{"formula": "tetragonal YSc₃Ir₄", "sg": "P4/mmm, tetragonal", "xc": "DFT (r2SCAN)", "Sc–Ir nearest-neighbor distance [Å]": 2.79, "Y–Ir nearest-neighbor distance [Å]": 2.87}
{"formula": "tetragonal EuMnCoGe₂", "sg": "I4̄m2, tetragonal", "xc": "DFT (r2SCAN)", "Co–Ge nearest-neighbor distance [Å]": 2.45, "Mn–Ge nearest-neighbor distance [Å]": 2.45, "Eu–Ge nearest-neighbor distance [Å]": 3.21}
{"formula": "La3YCu2", "sg": "Pmc21", "xc": "DFT (r2SCAN)", "La–Cu nearest-neighbor distance [Å]": 2.84, "Y–Cu nearest-neighbor distance [Å]": 2.89}
{"formula": "orthorhombic PdTe₂Se₄", "sg": "Cmmm, orthorhombic", "xc": "r2SCAN+rVV10", "Pd–Se nearest-neighbor distance [Å]": 2.60, "Te–Se nearest-neighbor distance [Å]": 2.83}
{"formula": "CuScSb2S5", "sg": "Cmc21", "xc": "r2SCAN+rVV10", "Cu–S nearest-neighbor distance [Å]": 2.27, "Sb–S nearest-neighbor distance [Å]": 2.47, "Sc–S nearest-neighbor distance [Å]": 2.53}
{"formula": "orthorhombic HfCuAl", "sg": "Imm2, orthorhombic", "xc": "DFT (r2SCAN)", "Cu–Al nearest-neighbor distance [Å]": 2.44, "Hf–Cu nearest-neighbor distance [Å]": 2.86, "Hf–Al nearest-neighbor distance [Å]": 2.87}
{"formula": "tetragonal Cu₂MnAlTe₄", "sg": "I4̄2m, tetragonal", "xc": "r2SCAN+rVV10", "Cu–Te nearest-neighbor distance [Å]": 2.56, "Al–Te nearest-neighbor distance [Å]": 2.63, "Mn–Te nearest-neighbor distance [Å]": 2.68}
{"formula": "rhombohedral Mg₂Sc₃VS₈", "sg": "R3̄m, rhombohedral", "xc": "DFT (r2SCAN)", "Mg–S nearest-neighbor distance [Å]": 2.42, "V–S nearest-neighbor distance [Å]": 2.49, "Sc–S nearest-neighbor distance [Å]": 2.56}
{"formula": "Mg7Mn5O12", "sg": "P3m1", "xc": "r2SCAN+U", "Mg–O nearest-neighbor distance [Å]": 2.11, "Mn–O nearest-neighbor distance [Å]": 2.20}
{"formula": "tetragonal Ca₂MgPd₄Ge₃", "sg": "P4̄m2, tetragonal", "xc": "DFT (r2SCAN)", "Pd–Ge nearest-neighbor distance [Å]": 2.45, "Mg–Pd nearest-neighbor distance [Å]": 2.60, "Ca–Ge nearest-neighbor distance [Å]": 3.23}
{"formula": "orthorhombic Ca₃Pd₄P₄", "sg": "Pmmm, orthorhombic", "xc": "DFT (r2SCAN)", "P–P nearest-neighbor distance [Å]": 2.25, "Pd–P nearest-neighbor distance [Å]": 2.34, "Ca–Pd nearest-neighbor distance [Å]": 3.05, "Ca–P nearest-neighbor distance [Å]": 3.06}
{"formula": "Pd8In2Sb", "sg": "C2/m", "xc": "DFT (r2SCAN)", "Pd–Sb nearest-neighbor distance [Å]": 2.64, "Pd–In nearest-neighbor distance [Å]": 2.68}
{"formula": "trigonal CaPbCdCl₆", "sg": "P3̄1c, trigonal", "xc": "r2SCAN+rVV10", "Cd–Cl nearest-neighbor distance [Å]": 2.63, "Ca–Cl nearest-neighbor distance [Å]": 2.72, "Pb–Cl nearest-neighbor distance [Å]": 2.89}
{"formula": "Pd6Ag2S", "sg": "Fm-3m", "xc": "DFT (r2SCAN)", "Pd–S nearest-neighbor distance [Å]": 2.21, "Pd–Ag nearest-neighbor distance [Å]": 2.95}
{"formula": "Sc6MgPd5", "sg": "Immm", "xc": "DFT (r2SCAN)", "Sc–Pd nearest-neighbor distance [Å]": 2.79, "Sc–Mg nearest-neighbor distance [Å]": 2.94}
{"formula": "Zr4SnS8", "sg": "R-3m", "xc": "DFT (r2SCAN)", "Zr–S nearest-neighbor distance [Å]": 2.56, "Sn–S nearest-neighbor distance [Å]": 2.83}
{"formula": "LaCo3Si2", "sg": "Imma", "xc": "DFT (r2SCAN)", "Co–Si nearest-neighbor distance [Å]": 2.30, "La–Co nearest-neighbor distance [Å]": 2.98}
{"formula": "C-type InP₃O₉", "xc": "DFT (r2SCAN)", "P–O nearest-neighbor distance [Å]": 1.48, "In–O nearest-neighbor distance [Å]": 2.10}
{"formula": "monoclinic In₃UI₂Cl₆", "sg": "C2/m, monoclinic", "xc": "r2SCAN+U", "In–Cl nearest-neighbor distance [Å]": 2.69, "U–Cl nearest-neighbor distance [Å]": 2.71, "In–I nearest-neighbor distance [Å]": 2.79}
{"formula": "tetragonal CaGeP", "sg": "P4/nmm, tetragonal", "xc": "DFT (r2SCAN)", "Ge–P nearest-neighbor distance [Å]": 2.25, "Ca–P nearest-neighbor distance [Å]": 2.88}
{"formula": "tetragonal InMo₄O₆", "sg": "P4/mbm, tetragonal", "xc": "r2SCAN+U", "Mo–O nearest-neighbor distance [Å]": 2.03, "In–O nearest-neighbor distance [Å]": 2.43}
{"formula": "monoclinic Na₃MnZr₂Se₆", "sg": "C2/m, monoclinic", "xc": "DFT (r2SCAN)", "Mn–Se nearest-neighbor distance [Å]": 2.73, "Zr–Se nearest-neighbor distance [Å]": 2.73, "Na–Se nearest-neighbor distance [Å]": 2.96}
{"formula": "C12H19Cl2N3OPd", "sg": "P-1", "xc": "r2SCAN+rVV10", "H–O nearest-neighbor distance [Å]": 0.97, "H–C nearest-neighbor distance [Å]": 1.08, "N–C nearest-neighbor distance [Å]": 1.15, "Pd–C nearest-neighbor distance [Å]": 1.95, "Pd–Cl nearest-neighbor distance [Å]": 2.31}
{"formula": "cubic Na₆MnBr₈", "sg": "Fm3̄m, cubic", "xc": "r2SCAN+U+rVV10", "Mn–Br nearest-neighbor distance [Å]": 2.73, "Na–Br nearest-neighbor distance [Å]": 2.93}
{"formula": "RbMnMo2O8", "sg": "C2/m", "xc": "r2SCAN+U", "Mo–O nearest-neighbor distance [Å]": 1.72, "Mn–O nearest-neighbor distance [Å]": 1.91, "Rb–O nearest-neighbor distance [Å]": 2.99}
{"formula": "NbSeBr", "sg": "R3m", "xc": "DFT (r2SCAN)", "Nb–Se nearest-neighbor distance [Å]": 2.52, "Nb–Br nearest-neighbor distance [Å]": 2.83}
{"formula": "monoclinic Y₆CuSe₅", "sg": "C2/m, monoclinic", "xc": "DFT (r2SCAN)", "Y–Cu nearest-neighbor distance [Å]": 2.74, "Y–Se nearest-neighbor distance [Å]": 2.89}
{"formula": "orthorhombic RbNa₂As", "sg": "Pmmn, orthorhombic", "xc": "r2SCAN+rVV10", "Na–As nearest-neighbor distance [Å]": 2.98, "Rb–Na nearest-neighbor distance [Å]": 3.65}
{"formula": "orthorhombic LaRh₃Si₂", "sg": "Imma, orthorhombic", "xc": "DFT (r2SCAN)", "Rh–Si nearest-neighbor distance [Å]": 2.42, "La–Rh nearest-neighbor distance [Å]": 3.13}
{"formula": "Ba5La3S8", "sg": "R-3m", "xc": "r2SCAN+rVV10", "La–S nearest-neighbor distance [Å]": 2.97, "Ba–S nearest-neighbor distance [Å]": 3.08}
{"formula": "tetragonal Pd₇ZnSb₂", "sg": "I4/mmm, tetragonal", "xc": "DFT (r2SCAN)", "Pd–Sb nearest-neighbor distance [Å]": 2.64, "Pd–Pd nearest-neighbor distance [Å]": 2.74, "Pd–Zn nearest-neighbor distance [Å]": 2.74}
{"formula": "orthorhombic Sr₂OsO₅", "sg": "Pnma, orthorhombic", "xc": "DFT (r2SCAN)", "Os–O nearest-neighbor distance [Å]": 1.84, "Sr–O nearest-neighbor distance [Å]": 2.45}